1. PbCdI4 (I4_1/a): r2SCAN+rVV10 density 5.89 g cm⁻³, signed distance to the hull of all other phases (positive above) 59 meV/atom, atomisation energy per atom 2.37 eV atom⁻¹
2. Sc3SbTe2 (Immm): r2SCAN+rVV10 magnetic moment per atom 0.00 μB/atom
3. Ti5TaC6(10-1) surface (C2/m): r2SCAN vacuum work function 4.18 eV
4. CaScAlSiO6 (P2_1/c): r2SCAN V/N 11.7 A^3/atom
5. Mg2FeRu3Os2Si8 (P-1): r2SCAN+rVV10 shear modulus 121 GPa, elastic modulus 300 GPa
6. Tl4TiS4 (P-1): r2SCAN+rVV10 density 6.55 g cm⁻³, atomisation energy per atom 3.78 eV atom⁻¹
7. Pb3V2O9 (P21/m): r2SCAN+U density 6.77 g cm⁻³, signed distance to the hull of all other phases (positive above) 36 meV/atom
8. KCuZrTeSe2 (C2/m): r2SCAN density 4.93 g cm⁻³, atomisation energy per atom 4.15 eV atom⁻¹, total DOS at the Fermi energy 0.047 per eV per atom
9. Ta15C13 (C2/m): r2SCAN ΔHf -0.71 eV atom⁻¹
10. Mg2CdO3 (C2/m): r2SCAN+rVV10 shear modulus 92 GPa, elastic modulus 232 GPa
11. Ba4Mn4MoO3(PO4)(P2O7)3 (P1): r2SCAN+U (remark: the magnetic order is undecided) maximum local moment m_max 4.21 Bohr magnetons, saturation magnetization 0.18 T, E(lowest non-FM order) − E(FM) -13 meV per magnetic atom
12. Ta4Fe2Al (P6/mmm): r2SCAN V/N 15.5 A^3/atom
13. Y2Ni2O7 (Fd-3m): r2SCAN magnetic moment per atom 0.00 μB/atom
14. wollastonite (CaSiO3) (P-1): r2SCAN+U ΔSCF, scaled to measurement estimated lowest 4f→5d absorption energy of Ce³⁺ 3.65 eV
15. LiZnSnSbO6 (R3): r2SCAN high-frequency dielectric constant ε∞ (r2SCAN) 3.86
16. TiPt2Zn (P4/mmm): r2SCAN maximum local moment m_max 0.71 Bohr magnetons, saturation magnetization 0.00 T, Fermi-level spin polarization magnitude 0.00 %, E(lowest non-FM order) − E(FM) -27 meV per magnetic atom